Computed values

compound  symmetry  system  theory  result
monazite-type CaSO4  P21/c  at 300 K  DFT (r2SCAN)  cubic forces at classical thermal displacements percent of harmonic 13; four phonon percent of heat carrying phonons scattering 19; tunnelling percent of conductivity 27
Cu2Ge3O8  C2/m  at 600 K  DFT (r2SCAN)  cubic forces at classical thermal displacements percent of harmonic 19; four phonon percent of heat carrying phonons scattering 7; tunnelling percent of conductivity 13
MnGa2Se4  I-42m  at 600 K  DFT (r2SCAN)  cubic forces at classical thermal displacements percent of harmonic 27; four phonon percent of heat carrying phonons scattering 17; tunnelling percent of conductivity 3
InO(OH)  Pmn21  at 300 K  DFT (r2SCAN)  cubic forces at classical thermal displacements percent of harmonic 19; four phonon percent of heat carrying phonons scattering 5; tunnelling percent of conductivity 1
Cu2CdGeTe4  I-42m, No. 121  at T = 300 K  r²SCAN+rVV10  cubic forces at classical thermal displacements percent of harmonic 22; four phonon percent of heat carrying phonons scattering 18; tunnelling percent of conductivity 2
Ba6TeSe5  C2/m, No. 12  at T = 600 K  r²SCAN+rVV10  cubic forces at classical thermal displacements percent of harmonic 28; four phonon percent of heat carrying phonons scattering 19
CoGa2TiO6  R3  at 300 K  r²SCAN+U  cubic forces at classical thermal displacements percent of harmonic 15; four phonon percent of heat carrying phonons scattering 6; tunnelling percent of conductivity 7
MgMn2(PO4)2  P-1  at 600 K  r²SCAN+U  cubic forces at classical thermal displacements percent of harmonic 19; four phonon percent of heat carrying phonons scattering 15; tunnelling percent of conductivity 23
CrP2O8  C2/c, No. 15  at T = 300 K  DFT (r2SCAN)  cubic forces at classical thermal displacements percent of harmonic 14; four phonon percent of heat carrying phonons scattering 18; tunnelling percent of conductivity 7
KPdZrF7  Pnna, No. 52  at T = 300 K  DFT (r2SCAN)  cubic forces at classical thermal displacements percent of harmonic 20; four phonon percent of heat carrying phonons scattering 29; tunnelling percent of conductivity 53
CaBi2PdO6  R3, No. 146  at T = 300 K  DFT (r2SCAN)  cubic forces at classical thermal displacements percent of harmonic 16; four phonon percent of heat carrying phonons scattering 16; tunnelling percent of conductivity 25
Ba2YS3  C2/m, No. 12  at T = 600 K  r²SCAN+rVV10  cubic forces at classical thermal displacements percent of harmonic 25; four phonon percent of heat carrying phonons scattering 12; tunnelling percent of conductivity 5